With linear response in r2SCAN, we obtain for Nb<sub>4</sub>InC<sub>2</sub> (niobium indium carbide) (space group Cmcm, No. 63) an electron-phonon coupling λ of 0.55. With linear response in r2SCAN, we obtain for Sc<sub>4</sub>Ni<sub>2</sub>InSi<sub>4</sub> (scandium nickel indium silicide) (space group C2/m, No. 12) an electron-phonon coupling λ of 0.23. Calculations on ScHf3 (space group P63/mmc) with linear response in r2SCAN yield an electron-phonon coupling λ of 0.36. Calculations on La<sub>7</sub>Rh<sub>5</sub> intermetallic (space group C2/m, No. 12) with linear response in PBEsol yield an electron-phonon coupling λ of 0.50. With linear response in r2SCAN, we obtain for SrZn<sub>5</sub> intermetallic (space group P6/mmm, No. 191) an electron-phonon coupling λ of 0.49. Calculations on Ti<sub>4</sub>WC<sub>5</sub> (titanium tungsten carbide) (space group I4/m, No. 87) with linear response in r2SCAN yield an electron-phonon coupling λ of 0.54. Calculations on Ag<sub>5</sub>AuCd<sub>4</sub> intermetallic (space group P-1, No. 2) with linear response in r2SCAN yield an electron-phonon coupling λ of 0.30. With linear response in r2SCAN, we obtain for L21 ErCu2In an electron-phonon coupling λ of 0.35. With linear response in r2SCAN, we obtain for CuAl5 (space group Cmcm) (spin-orbit: if heavy) an electron-phonon coupling λ of 0.35. With linear response in r2SCAN, we obtain for PtAg<sub>3</sub> intermetallic (space group Pm-3m, No. 221) an electron-phonon coupling λ of 0.12. With linear response in r2SCAN, we obtain for CaNi5Si2 (space group I4/mmm) (spin-orbit: if heavy) an electron-phonon coupling λ of 0.15. Calculations on Sc5SbTe4 (space group R-3m) with linear response in r2SCAN yield an electron-phonon coupling λ of 0.29. With linear response in r2SCAN, we obtain for Ho2ZnSb4 (space group P-4m2) an electron-phonon coupling λ of 0.42. With linear response in PBEsol, we obtain for Ti<sub>2</sub>Zn<sub>3</sub>Al<sub>3</sub> intermetallic (space group Pmmm, No. 47) an electron-phonon coupling λ of 0.16. Calculations on NdThSb<sub>2</sub> (neodymium thorium antimonide) (space group I4<sub>1</sub>/amd, No. 141) with linear response in r2SCAN yield an electron-phonon coupling λ of 0.24. With linear response in r2SCAN, we obtain for Mg<sub>2</sub>Rh<sub>5</sub>SiB<sub>2</sub> (space group P4/mbm, No. 127) an electron-phonon coupling λ of 0.12. Calculations on YPd<sub>2</sub>Al<sub>3</sub> intermetallic (space group P6/mmm, No. 191) with linear response in r2SCAN yield an electron-phonon coupling λ of 0.41. Calculations on CaIr<sub>4</sub>Si<sub>3</sub> (calcium iridium silicide) (space group P4/mmm, No. 123) with linear response in r2SCAN yield an electron-phonon coupling λ of 0.30. Calculations on MgPd<sub>2</sub>In<sub>3</sub> intermetallic (space group Cmcm, No. 63) with linear response in r2SCAN yield an electron-phonon coupling λ of 0.19. With linear response in r2SCAN, we obtain for cubic titanium carbide (spin-orbit: if heavy) an electron-phonon coupling λ of 0.21. Calculations on Zr<sub>3</sub>Co<sub>3</sub>Al intermetallic (space group Cmcm, No. 63) with linear response in r2SCAN yield an electron-phonon coupling λ of 0.46. With linear response in r2SCAN, we obtain for Sc<sub>3</sub>AsS<sub>2</sub> (space group C2/m, No. 12) (spin-orbit: if heavy) an electron-phonon coupling λ of 0.43. Calculations on Mo<sub>2</sub>B<sub>3</sub> (molybdenum boride) (space group P6<sub>3</sub>/mmc, No. 194) with linear response in r2SCAN yield an electron-phonon coupling λ of 0.74. Calculations on Ho5ZnSe4 (space group I4/m) with linear response in r2SCAN yield an electron-phonon coupling λ of 0.29.